First-principles data

* intermetallic WRu₂Pt₄ in C2/m: r²SCAN ΔHf -0.13 eV/atom
* LiCa₂PuTe₄ (lithium calcium plutonium telluride) in P2/m: r2SCAN+rVV10 lithium electric field gradient (Vzz) 0.022 ×10²¹ V/m², ηQ(Li) 0.28, Li quadrupolar coupling constant CQ (absolute value) 0.021 MHz, highest pure quadrupole resonance frequency of lithium 0.011 MHz
* intermetallic ScNbFe₂ in P4/mmm: r²SCAN product of resistivity and electron mean free path along the least favourable axis 32.9 ×10⁻¹⁶ Ω m²
* Bi₂MnCl₈ (bismuth manganese chloride) in C2/m: r2SCAN+U+rVV10 centre of gravity of the occupied Cl 3p states with respect to the top of the valence band -2.32 eV
* CeRu₂CP in Cmcm: r²SCAN net spin moment 0.00 μB per atom
* intermetallic MgMnGa₂ in P4/mmm: r²SCAN ηQ(Ga) 0.00, Ga quadrupolar coupling constant CQ (absolute value) 19.2 MHz, highest pure quadrupole resonance frequency of gallium 9.59 MHz
* Na2LiAgCl4 in Imma: r²SCAN number of electrons in occupied 4d states per Ag atom 9.9, centre of gravity of the occupied Ag 4d states with respect to the top of the valence band -1.51 eV, number of electrons in occupied 3p states per Cl atom 5.7, centre of gravity of the occupied Cl 3p states with respect to the top of the valence band -2.53 eV
* Ba2AgAl3Ge4 in P-4m2: r²SCAN interband ε2 averaged over 800–2500 nm 19
* K₃CrRh₂Se₆ (potassium chromium rhodium selenide) in C2/m: r²SCAN max. atomic-sphere spin moment ms 2.93 μ_B
* intermetallic Ni₃RuPt₁₂ in P4/mmm: r²SCAN net spin moment 0.52 μB per atom
* La₂NTe in P4/nmm: r2SCAN+rVV10 average QTAIM atomic volume of La 22.9 Å^3, average QTAIM atomic volume of N 15.0 Å^3, average QTAIM atomic volume of Te 44.6 Å^3
* intermetallic NbFeGa in Imma: r²SCAN ⟨q_Bader⟩(Nb) 0.75 e, ⟨q_Bader⟩(Fe) -0.31 e, ⟨q_Bader⟩(Ga) -0.44 e
* Ba₃Pt₂InO₉ (barium platinum indium oxide) in P6₃/mmc: r²SCAN product of resistivity and electron mean free path along the least favourable axis 92.5 ×10⁻¹⁶ Ω m², transport spin polarization Pt -56 %
* SnSbSe₄ in C2/m: r2SCAN+rVV10 volume-specific absorption cross-section σ_abs/V of a small sphere in H₂O (400–700 nm) 4.9 μm²/μm³, volume-specific absorption cross-section σ_abs/V of a small sphere in H₂O (700–1350 nm) 5.4 μm²/μm³
* intermetallic Rh₅Ir₄ in I4/mmm: r²SCAN Fermi-level density of states 0.95 per eV per atom
* intermetallic Ca₅Pd₆In in Immm: r²SCAN average QTAIM atomic volume of Ca 13.3 Å^3, average QTAIM atomic volume of Pd 27.2 Å^3, average QTAIM atomic volume of In 19.0 Å^3
* K₂Pb₂Ti₂O₇ (potassium lead titanium oxide) in P-3: r²SCAN theoretical electronic band gap 3.55 eV
* Zr₂Ni₂Rh₄B (zirconium nickel rhodium boride) in I4/mmm: r²SCAN orbital-resolved DOS at EF for Zr 4d (eV⁻¹ per Zr atom) 0.10, orbital-resolved DOS at EF for Ni 3d (eV⁻¹ per Ni atom) 0.97, orbital-resolved DOS at EF for Rh 4d (eV⁻¹ per Rh atom) 0.61, orbital-resolved DOS at EF for B 2p (eV⁻¹ per B atom) 0.083
* RbNa₂LaCl₆ (rubidium sodium lanthanum chloride) in R3: r2SCAN+rVV10 hull distance 66 meV/atom, atomization energy per atom 3.94 eV/atom, mass per unit volume 2.76 g/cm3
* UTe₂Br in C2/m: r2SCAN+rVV10 net spin moment 0.00 μB per atom
* zinc metagermanate in Pmma: r²SCAN mh* along b 0.67 m_0, effective hole mass parallel to a 3.6 m_0, hole eff. mass (c direction) 10 m_0
* Cu₂MnCr₃O₈ (copper manganese chromium oxide) in R-3m: r2SCAN+U perceptual lightness L* 49, a* (CIELAB colour) 5, b* value 0.00, C* value in CIELAB color space 5
* potassium trithionate in Pnma: r²SCAN band gap pressure coefficient -36.1 meV/GPa, theoretical ∂Eg/∂(ln V) 0.64 eV, theoretical hydrostatic deformation potential of the lowest direct gap (dE/d ln V) 0.64 eV, bulk modulus under hydrostatic loading 17.7 GPa
* intermetallic Pt₅Ga₃ in Cmmm: r²SCAN Fermi-level density of states 0.31 per eV per atom